DFT results

RbKNb2O6 (Cm) by r2SCANh → volume 13.2 Å³ per atom
CrBa3S5 (P63/mcm, #193) by DFT (r2SCAN) → formation energy -1.86 eV per atom
wolframite-type manganese(II) molybdate (P2/c, #13) by DFT (r2SCAN) → theoretical band gap 1.05 eV
Ga2ZrSc (I41md, #109) by DFT-PBE → density 5.80 g/cm³, energy above competing phases 24 meV/atom, cohesive energy 4.49 eV/atom, states at Fermi level 0.96 per eV per atom
LiEuAs (P63/mmc) by DFT (r2SCAN) → bulk modulus 44 GPa
PaBaKO4 (P4/mmm, #123) by DFT (r2SCAN) → formation energy -3.21 eV per atom
MgTl2O4 (Fd-3m, #227) by hybrid DFT (HSE06) → net magnetic moment 0.00 μB per atom
BaAg4S3 (P4/mmm, #123) by r2SCAN+rVV10 → formation energy -0.67 eV per atom
Ni4SmGe (Cmmm, #65) by DFT-PBE → density 8.78 g/cm³, energy above competing phases -34 meV/atom, states at Fermi level 0.73 per eV per atom
Mn2HF3 (P-421m, #113) by r2SCAN+U → largest altermagnetic splitting 0.58 eV, mean altermagnetic splitting 0.094 eV, lead of the best altermagnetic order over the best other 0.2 meV per magnetic atom
KPbBi (P63mc) by r2SCAN+rVV10 → Debye mean of the sound speeds 1.47 km/s, highest sound speed in any direction 2.47 km/s, lowest sound speed in any direction 1.12 km/s, acoustic impedance of a polycrystal 15.3 MRayl, least lattice thermal conductivity at 300 K by Cahill's model 0.24 W/(m K)
NiCdO3 (P63/mmc, #194) by r2SCAN+U → net magnetic moment 0.00 μB per atom
NaBO2 (R-3c) by hybrid DFT (HSE06) → theoretical band gap 4.84 eV
Th6Ni5Bi4Sb4 (I-4) by DFT (r2SCAN) → theoretical band gap 0.57 eV
ZrPaAs2 (R-3m, #166) by DFT (r2SCAN) → volume 22.4 Å³ per atom
KTaTeO6 (Imma) by r2SCANh → theoretical least direct gap 4.56 eV, theoretical band gap with spin-orbit coupling 4.11 eV, density 5.50 g/cm³, energy above competing phases -69 meV/atom
NiMg2Si (P63/mmc, #194) by a learned potential → height above the crystal of the lowest other structure that a search finds, as a learned potential, and not DFT, relaxes both -107 meV per atom
Nb2Fe5O12 (P1, #1) by r2SCAN+U (remark: the magnetic order is undecided) → largest atomic moment 3.93 μB, magnetisation 0.77 T, lead of parallel spins over the best other order -81 meV per magnetic atom
WLiKCl6 (Pmmm, #47) by r2SCAN+U → formation energy -1.41 eV per atom
NiCrB2O6 (P1, #1) by r2SCAN+U → density 4.05 g/cm³, energy above competing phases 103 meV/atom
SiH2BrF (Cmc21, #36) by rev-vdW-DF2 → density 2.26 g/cm³, energy above competing phases 25 meV/atom
LuCu3S4 (R3m) by DFT (r2SCAN) → formation energy -0.79 eV per atom
Tl3AsS3 (R3m) by DFT (r2SCAN) → electronic permittivity by r2SCAN 8.98
ReLa4I5 (C2/m, #12) by DFT (r2SCAN) → volume 40.5 Å³ per atom